First-principles data

Compound & Symmetry & Functional & Remark & Surface energy [J/m²] \\
\hline
Cr$_2$AlB$_2$ MAB phase(111) surface & - & r2SCAN & - & 2.40 \\
Hf$_8$C$_4$N$_3$(010) surface & C2/m & r2SCAN & - & 1.87 \\
Nb$_4$BAs$_3$(20-23) surface & P6$_3$/mmc & PBEsol & - & 2.43 \\
paraelectric LiTaO$_3$(01-15) surface & - & r2SCAN & perhaps lowered by a distortion & 1.19 \\